DFT results

Within r²SCAN+rVV10, the reaction OH* + Si(nBu)(OH)3 → C4H11O3Si* + H2O (Si(nBu)(OH)3 = butyltrihydroxysilane) on amorphous SiO2 with 4.1 OH per nm² (1.45 nm² cell) (remark: one patch of a glass that a learned potential made; the reference surface relaxed to a lower form; the slab has a lower form) is found to have a lower bound on the saddle-point imaginary frequency of 784 cm^-1.